* CdCu$_{2}$S$_{3}$SeSn (No. 8), neutral S-on-Se antisite defect (SSe), 32-atom cell, μ$_{i}$ = μ$_{i}$(pure element): DFT-PBEsol defect formation enthalpy ΔH$_{f}$ -0.2 eV